First-principles data

r2SCAN on HSE06 geometries gives a complex of a tin-for-indium substitution and a zinc antisite on the gallium site in InGaZnO₄ [P2/m] (Ga and Zn ordered in rows, charge +1, spin 1/2, on the In site with 6 O at a mean 2.19 Å, about Cs symmetry, nucleus: O with 3 Zn at 1.97 to 1.98 Å and 1 Ga at 2.00 Å, 2.61 Å from the atom with the most spin) (remark: in a test radical the isotropic part was over 25% off the all-electron value) a ¹⁷O isotropic hyperfine coupling constant of -13.4 MHz and a ¹⁷O anisotropic hfi parameter (A∥ − a)/2 of -17.0 MHz.
r2SCAN+rVV10 gives the reaction [C3H8Si]H* + RuO4 → [C3H8Si]ORuO2(OH)* at a full inhibitor layer of (dimethylamino)trimethylsilane (bound by SiMe3(NMe2) + H* → SiC3H9* + C2H7N; 2.8 per nm²), less one molecule per cell, on OH-terminated amorphous SiO₂ (4.1 OH nm⁻²) (1.45 nm² cell) (remark: not checked against measurements; one patch of a glass that a learned potential made; the slab has a lower form) a transition-state energy relative to the separated reactants of 0.86 eV, an activation energy Ea referenced to the adsorbed state of 1.35 eV and a reaction energy to the adsorbed products, relative to the separated reactants of -0.77 eV.
transition-state theory on optB88-vdW//r2SCAN+rVV10 predicts that the reaction TiCl4 → TiCl3* + Cl* at a full inhibitor layer of bis(dimethylamino)dimethylsilane (bound by SiMe2(NMe2)2 → SiC4H12N* + C2H6N*; 1.1 per nm²), less one molecule per cell, on clean TiN(100) surface (1.78 nm² cell, gas at 10 Pa) (remark: not checked against measurements; its electronic state is in doubt; with estimated vibrations) has an Arrhenius activation energy Ea with the adsorbed state as initial state, T = 250 °C of 1.20 eV, a log k (base 10, k in s⁻¹) for the surface reaction from the adsorbed state at 250 °C of 1.5, a log10(k_−1/s⁻¹) for the reverse step at 250 °C of 10.3 and a log₁₀ of the forward reaction rate per surface site (s⁻¹) at 250 °C, back reaction ignored of 1.5.
transition-state theory on PBEsol gives a single Ru adatom at an A step (with a square microfacet), with Ge in every third site of its edge, of Ru(0001) (remark: the same calculation in r2SCAN+rVV10 missed its lab check on barriers; functionals disagree on its spin; the added element's arrangement is assumed) a rate constant k(25 °C) per path for terrace hops of 1.4 s⁻¹, a rate constant k(100 °C) per path for terrace hops of 420 s⁻¹, a rate constant k(250 °C) per path for terrace hops of 290000 s⁻¹ and a rate constant k(400 °C) per path for terrace hops of 1.1e+07 s⁻¹.
r2SCAN+rVV10 predicts that polar orthorhombic (Pca21) ZrO2 with Al on 12.5% of the cation sites and compensating vacancies on 3.12% of the O sites, with the dopants filling adjacent cation planes in turn, normal to the polar phase's a axis (stress-free, Zr28Al4O62 cell) (remark: the polar phase is strongly distorted) has an effective coordination number (ECN) of Al of 5.1, an average first-shell bond length of Al of 1.897 Å, an effective coordination number (ECN) of Zr of 6.4, an average first-shell bond length of Zr of 2.131 Å, an effective coordination number (ECN) of O of 3.2 and an average first-shell bond length of O of 2.098 Å.
DD-RSH-CAM predicts that a silver interstitial defect in HfO₂ [Pca2₁] (remark: a lower state may be missing; the carriers may be the host's own; less sure for a partly filled d or f shell; this method missed its lab check) has a (3+/2+) triple donor level above the valence band of 1.15 eV, a (3+/2+) triple donor level below the conduction band of 5.95 eV, a (2+/+) double donor level above the valence band of 1.83 eV, a (2+/+) double donor level below the conduction band of 5.27 eV, a (+/-) transition level above the valence band of 5.27 eV and a (+/-) transition level below the conduction band of 1.84 eV.
DFT (r2SCAN) gives a complex of a fluorine-for-oxygen substitution and the oxygen vacancy in alpha-Al₂O₃ (in its lowest form at each charge) (remark: the supercell may bias an open shell's anisotropy; not checked against measurements) a biaxial strain coefficient of the formation energy, (001) plane, tensile strain positive, charge state q = 0 of -3 meV/%, a rate of change of the formation energy with uniaxial-stress tensile strain along [100], q = 0, lowest value over orientations of -27 meV/% and a highest slope of formation energy vs. tensile strain among defect orientations, uniaxial stress along [100], charge 0 of 46 meV/%.
one-shot HSE06 on r2SCAN+rVV10 orbitals and geometries predicts that a freestanding (100)-oriented Hf₀.₅Zr₀.₅O₂ thin film 4 cation layers thick, cut from the ferroelectric orthorhombic Pca2_1 phase (polar axis c, Hf and Zr in alternate planes, with 2 × (O replaced by 2 F) on each face per 26 Å² cell) (remark: not checked against measurements; the k-mesh can miss a band edge) has an ionization potential (IP) on the positive-polarization side of 10.36 eV, an IE of the P⁻ face of 10.39 eV, an electron affinity E_vac − EC on the side with positive bound polarization charge of 4.43 eV, a χ (P⁻ surface) of 4.46 eV and a calculated band gap (counting any surface states) of 5.93 eV.
rev-vdW-DF2 gives BHBr(ads) → BH(ads) + Br(ads) on the Mo(321) surface a r(B···Br) of the scissile bond in the transition structure of 2.25 Å, a magnitude of the imaginary frequency at the transition state in the rigid-slab approximation of 82 cm^-1, a total net Bader charge of the adsorbed species in the TS geometry of -0.87 e and a zero-point energy contribution to the forward activation barrier of -0.02 eV.
hybrid DFT (HSE06) predicts that H on S's site in zinc-blende CdS [F-43m] has a closest hydrogen–cadmium distance, charge state +1 of 1.96 Å and a displacement of H from the lattice site in charge state +1 of 0.71 Å.
RPBE gives Bi substituting for Al at the Σ7 (321)[-111] symmetric tilt grain boundary in fcc Al (one Bi atom per 0.30 nm² of boundary, pulled along its normal at 0 K with the lateral lattice held, 52-site bicrystal 4.9 Å across at its narrowest with boundaries 14 Å apart) (remark: not checked against measurements; the boundary with Bi gave way in part first, so it may depend much on the loading steps) a relative change in ideal tensile strength σ_max from the clean-boundary value of -24.9 %.
transition-state theory on HSE06-D3(BJ)//r2SCAN+rVV10 gives the reaction Si-H* + aniline → Si-NHPh* + H2 on (OH + H)/Si(100)-(2×1) (1 OH and 1 H per dimer, all OH on the same side of the row) (1.18 nm² cell, gas at 10 Pa) (remark: r2SCAN+rVV10 missed its lab check on sticking probabilities; with estimated vibrations) a log10 of the net rate per site in s⁻¹ at 150 °C, ignoring competing reactions of -13.0, a log10 of the net rate per site in s⁻¹ at 250 °C, ignoring competing reactions of -10.7, a log10 of the net rate per site in s⁻¹ at 350 °C, ignoring competing reactions of -9.1 and a log10 of the net rate per site in s⁻¹ at 450 °C, ignoring competing reactions of -7.9.
optB88-vdW//rev-vdW-DF2 gives the surface reaction Ta(CH₃)₃Cl₂_ads + H_ads → Ta(CH₃)₃Cl_ads + HCl_ads on Si-terminated TaSi₂(10-12) (remark: this method puts whole depositions too far uphill) a ΔE_rxn (species adsorbed separately) of 1.30 eV.
scalar-relativistic LDA predicts that a two-atom system of uncharged Li and Ge in free space (lowest electronic state found, relative to the separate atoms) (remark: not checked against measurements) has an interatomic potential energy U(r) at r = 0.3 Å of 792.8 eV, an interatomic potential energy U(r) at r = 0.35 Å of 550.2 eV, an interatomic potential energy U(r) at r = 0.4 Å of 398.9 eV, an interatomic potential energy U(r) at r = 0.45 Å of 297.5 eV, an interatomic potential energy U(r) at r = 0.5 Å of 224.9 eV and an interatomic potential energy U(r) at r = 0.6 Å of 130.5 eV.
rev-vdW-DF2//r2SCAN+rVV10 predicts that MoCl5 adsorbed on β-Si3N4(0001) with 6.0 OH and 6.0 NH per nm² (1.50 nm² cell) (remark: not checked against measurements; includes a surface proton's move; the slab has a lower form) has a molecular adsorption energy, E(surface + molecule) − E(surface) − E(molecule) of -1.35 eV.
harmonic transition-state theory on r2SCAN+rVV10//rev-vdW-DF2 gives the surface reaction H₂O_ads + Cl_ads → HCl_ads + OH_ads on Si-terminated CoSi₂(111) (remark: the same calculation in rev-vdW-DF2 missed its lab check on barriers; a lower minimum lies just before the saddle; no saddle was found on the path) a log10 of the forward rate constant in s⁻¹ at 200 °C, per site at unit coverages of 9.9, a log10 of the forward rate constant in s⁻¹ at 300 °C, per site at unit coverages of 10.8 and a log10 of the forward rate constant in s⁻¹ at 400 °C, per site at unit coverages of 11.4.
ωB97M-V//ωB97X-D3(BJ) predicts that dissociative electron attachment to gas-phase SbH₂Cl yielding Cl⁻ and SbH₂ (remark: not checked against measurements) has a thermodynamic threshold energy at 0 K of -0.38 eV.
harmonic transition-state theory on r2SCAN+rVV10//rev-vdW-DF2 predicts that the elementary step CH₂OH* + * → CH₂* + OH* on W(110) (remark: the same calculation in rev-vdW-DF2 missed its lab check on barriers) has a lg(k_fwd/s⁻¹) at 200 °C of 11.5, a lg(k_fwd/s⁻¹) at 300 °C of 11.8, a lg(k_fwd/s⁻¹) at 400 °C of 12.0 and a log10 kb (s⁻¹ per site, unit coverages) at 300 °C of -5.3.
transition-state theory on r2SCAN+rVV10 predicts that the reaction Si-O + H2O → Si-OH + H-O of one molecule with one Si-O bond in silicon oxycarbide (amorphous, 9 at% C, 0 at% H, model formula Si₄₂C₁₀O₆₄) (at one 1.67 Å bond picked for a low transition state, with the attacked Si bonded to 4 O, and the leaving O to 2 Si at an angle of 133° to the bond) (remark: not checked against measurements; the glass is a bond-switching model; other bonds change too; may be several orders of magnitude too high; includes the molecule's move from another atom, where it may react more easily; no tunnelling or back reaction) has a decadic logarithm of the rate coefficient in s⁻¹ for a molecule in the site neighbouring the bond at 25 °C of 2.7.
PBE0-D3(BJ) on r2SCAN+rVV10 geometries gives the reaction Ta-O + NH3 → Ta-NH2 + H-O of one molecule with one Ta-O bond in a-Ta₂O₅ (at one 2.04 Å bond picked for a low transition state, with the attacked Ta bonded to 6 O, and the leaving O to 2 Ta at an angle of 110° to the bond) (remark: not checked against measurements; a learned potential made the glass; other bonds change too; the search is unsure in glasses with a metal) a reactant complex energy with respect to the isolated molecule and the empty glass of -0.47 eV.
r2SCAN + transition-state theory with a kT/h prefactor gives regular O atom near the a-SiO₂/a-InGaZnO₄ interface (5.6 Å into the amorphous SiO2 from interface 1, total charge +1, reaction: O-H → H on another O, sought towards the channel's middle) (remark: one path at one site in one model; the products have a lower arrangement; not checked against measurements) a zero-point-corrected log10 of the reverse reaction rate in s⁻¹ at 125 °C of 7.1 and a zero-point-corrected log10 of the reverse reaction rate in s⁻¹ at 400 °C of 9.7.
RPBE//rev-vdW-DF2 gives Al(CH₂CHCH₂) on Al/Ni-terminated NiAl(110) (remark: the same calculation in rev-vdW-DF2 missed its lab check) a formation energy relative to Al(s), CH₄(g) and H₂(g) of 3.09 eV.
harmonic transition-state theory on optB88-vdW//rev-vdW-DF2 gives the reaction NiCp(NO)* + H* → Ni(NO)* + CpH* on Ni/Si-terminated NiSi(111) (remark: the same calculation in rev-vdW-DF2 missed its lab check on barriers; the path may rise further; a lower path, on which other bonds change too, may exist; only an estimate, as no saddle converged; further bonds break past the saddle) a log10 of the forward rate constant in s⁻¹ at 200 °C, per site at unit coverages of -4.9, a log10 of the forward rate constant in s⁻¹ at 300 °C, per site at unit coverages of -1.7, a log10 of the forward rate constant in s⁻¹ at 400 °C, per site at unit coverages of 0.5 and a log10 kb (s⁻¹ per site, unit coverages) at 300 °C of -0.5.
DFT (LDA) gives wurtzite-type GaN with neodymium substituted on 16.7% of the cation sites (stress-free, one quasi-random Ga40Nd8N48 cell, single domain) (remark: not checked against measurements) a second-order elastic constant C11 of 275 GPa, a second-order elastic constant C12 of 131 GPa, a second-order elastic constant C13 of 112 GPa, a second-order elastic constant C33 of 291 GPa and a second-order elastic constant C44 of 68 GPa.